Simulation summary

Y3Ag2Ir (No. 164) by GGA-PBEsol -> density of states within about 0.4 eV of the Fermi energy 0.640 states/eV per atom, Hill-averaged shear modulus GH 36.14 GPa, Hill-averaged Young's modulus 96.35 GPa, highest Gamma-point phonon wavenumber of the calculated cell 172.7 cm⁻¹, ΔH_mix relative to YIr (Pm-3m) and YAg (Pm-3m) -32.50 meV atom⁻¹, νH 0.333
osbornite (titanium nitride) by GGA-PBEsol -> density of states within about 0.4 eV of the Fermi energy 0.401 states/eV per atom, directionally averaged bare plasma frequency 7.927 eV, orientation-averaged ρλ product 5.931 10⁻¹⁶ Ω m²; vs expt.: plasma energy 7 eV
rock-salt ScS (Fm-3m) by GGA-PBE -> density of states within about 0.4 eV of the Fermi energy 0.528 states/eV per atom
AgIr (No. 123) by LDA -> density of states within about 0.4 eV of the Fermi energy 1.305 states/eV per atom, maximum local spin moment 0.000 μ_B
SrPb (No. 123) by LDA (VWN) -> density of states within about 0.4 eV of the Fermi energy 0.464 states/eV per atom
L12 AlCu3 (No. 221) by SCAN -> density of states within about 0.4 eV of the Fermi energy 0.283 states/eV per atom, mixing enthalpy (reference states: Cu and Al, both in space group Fm-3m) -249.4 meV atom⁻¹
LaYSn6 (No. 225) by LDA -> density of states within about 0.4 eV of the Fermi energy 0.547 states/eV per atom, highest Gamma-point phonon wavenumber of the calculated cell 163.6 cm⁻¹
Pt (Fm-3m) by GGA-PBEsol -> density of states within about 0.4 eV of the Fermi energy 1.494 states/eV per atom, Hill-averaged shear modulus GH 66.07 GPa, Hill-averaged Young's modulus 184.2 GPa, elastic stiffness coefficient c11 360.3 GPa, elastic stiffness coefficient c12 254.9 GPa, elastic stiffness coefficient c44 76.84 GPa; vs expt.: shear modulus 61 GPa (fcc, commercial purity), Young's modulus 168 GPa (293 K), C11 347 GPa (cubic, single crystal, 298 K), C12 251 GPa (cubic, single crystal, 298 K), C44 76.5 GPa (fcc)